First-principles data

Crystal & Symmetry & System & Theory & Result \\
\hline
Heusler Co$_{2}$FeSi & - & uniaxially strained by +1.5% along [111] & PBEsol+DMFT & long-time d-shell moment in the paramagnet (maximum over sites) 2.490 μ_B; largest instantaneous d-shell magnetic moment 2.702 μ_B \\
TaCo$_{2}$B & No. 14 & - & DFT (PBEsol) & Debye temperature from elastic constants 509.5 K \\
F₂I₂Ru & Cmmm & - & DFT (r2SCAN) & magnetization M 0.00 μ_B/atom \\
Rb$_{2}$PbSn$_{2}$Se$_{4}$ & No. 12 & - & SOGGA11-X & computed E$_{gap}$ 2.45 eV \\
SbGaCl$_{6}$ & No. 148 & - & DFT (PBEsol) & computed E$_{gap}$ 1.97 eV \\
Ba$_{2}$CdSeO$_{6}$ & No. 225 & - & vdW-DF-cx & Hill-averaged shear modulus G$_{H}$ 69.83 GPa; E$_{VRH}$ 174.1 GPa; C$_{11}$ 213.6 GPa; C$_{12}$ 64.70 GPa; C$_{44}$ 66.92 GPa; Hill-averaged Poisson ratio 0.246 \\
Y$_{2}$IrCo$_{3}$ & No. 166 & - & PET-OMat-S (machine-learned potential) & enthalpy of formation -0.39 eV per atom \\
SnC & No. 160 & - & DFT (PBEsol) & average volume per atom 15.9 Å³/atom \\